DFT results

Crystal; Space group; Case; Functional; Result
(010) InAlTe₃ surface; Cc; 6.4 Å slab; HSE06; calculated band gap 1.8 eV
V8AlGe2; C2/m; -; r²SCAN; shortest distance between two atoms 2.454 Å
CdZn4O5; Imm2; As substituting for O (next to 2 Cd and 2 Zn), 1 in 15; HISS; "calculated widest gap near the Fermi level 1.502 eV; calculated gap between filled and empty levels 1.502 eV; net spin moment of the cell 1 μB; largest spin moment on one atom 0.362 μB"
TiVW; P4/nmm; -; PBEsol; calculated band gap 0.0 eV